Simulation summary

Within our DFT code (r2SCAN), Ga-doped Ge (10^20.48 cm⁻³) grown at 900 °C is found to have a log10 of the hole concentration in cm⁻³ of 20.48.
Within our DFT code (r2SCAN), Zn-doped Si (10^20.62 cm⁻³) grown at 900 °C is found to have a log10 of the hole concentration in cm⁻³ of 18.86 and a μ − μ_sat of 0.863 eV.
GaSb, doped with 10^19.3 cm⁻³ Cd and 10^18.3 cm⁻³ Se, grown at 400 °C with anion share 0 was studied in HSE (33% exact exchange) defect energies in mass action, where its log10 of the hole concentration in cm⁻³ equals 19.25, its decimal logarithm of the compensation charge density in cm⁻³ equals 16.11 and its μ − μ_sat equals 0.211 eV.
Within VASP (PBEsol with hybrid band edges), GaAs grown at 1000 °C (anion share 0.5) with Zn at a doping level of 10^20.7 cm⁻³ is found to have a log10 of the hole concentration in cm⁻³ of 20.27, an acceptor depth of 0.0223 eV and a μ − μ_sat of 0.104 eV.
MoSe2 grown at 1100 °C (anion share 0.85) with Nb at a doping level of 10^20.46 cm⁻³ was studied in our DFT code (r2SCAN), where its log10 of the hole concentration in cm⁻³ equals 20.46, its acceptor depth equals 0.0840 eV, its log₁₀(solubility/cm⁻³) equals 20.93 and its μ − μ_sat equals -0.305 eV.
Within HSE06 defect energies in mass action, niobium-doped WSe2 containing 15 mol% MoSe2, with a dopant concentration of 10^20.67 cm⁻³, grown at 1075 °C and anion share 0.84 is found to have a log10 of the hole concentration in cm⁻³ of 20.67, a log₁₀(solubility/cm⁻³) of 20.70 and a μ − μ_sat of -0.0201 eV.
Within our DFT code (r2SCAN), GaAs, doped with 10^16.9 cm⁻³ Zn, grown at 1000 °C with anion share 0.6 is found to have a log10 of the hole concentration in cm⁻³ of 16.88, an acceptor depth of 0.0222 eV, a log₁₀(solubility/cm⁻³) of 20.79 and a μ − μ_sat of -1.72 eV.
beryllium-doped BP with a dopant concentration of 10^16.3 cm⁻³, annealed at 1100 °C after growth at 1100 °C, an anion share of 1 and a hydrogen partial pressure of 10^−3 bar was studied in VASP (PBEsol with hybrid band edges), where its log10 of the hole concentration in cm⁻³ equals 16.24, its decimal logarithm of the compensation charge density in cm⁻³ equals 15.2 and its μ − μ_sat equals -0.697 eV.
Within our DFT code (r2SCAN), beryllium-doped GaAs containing 50 mol% GaSb, with a dopant concentration of 10^19.65 cm⁻³, grown at 700 °C and anion share 0.73 is found to have a log10 of the hole concentration in cm⁻³ of 19.65, an acceptor depth of 0.0151 eV and a μ − μ_sat of -0.431 eV.
Within VASP (PBEsol with hybrid band edges), germanium with gallium and antimony concentrations of 10^19.92 and 10^16 cm⁻³ respectively, grown at 900 °C under a hydrogen partial pressure of 10^−1 bar and post-annealed at 300 °C is found to have a log10 of the hole concentration in cm⁻³ of 19.92, an acceptor depth of 0.00817 eV, a decimal logarithm of the compensation charge density in cm⁻³ of 15.92 and a μ − μ_sat of -0.508 eV.
aluminum-doped 4H-SiC with a doping concentration of 10^16.7 cm⁻³, grown at 2175 °C, an anion share of 1 and a hydrogen pressure of 10^−1 bar was studied in VASP (PBEsol) (remark: hydrogen from H2 or its compound with the anion, whichever gives it the lower chemical potential), where its log10 of the hole concentration in cm⁻³ equals 16.50, its acceptor depth equals 0.160 eV and its μ − μ_sat equals -2.44 eV.
Si, doped with 10^20.16 cm⁻³ Ga, grown at 900 °C was studied in VASP (PBEsol with hybrid band edges), where its log10 of the hole concentration in cm⁻³ equals 20.16, its decimal logarithm of the compensation charge density in cm⁻³ equals 17.53, its log₁₀(solubility/cm⁻³) equals 19.47 and its μ − μ_sat equals 0.333 eV.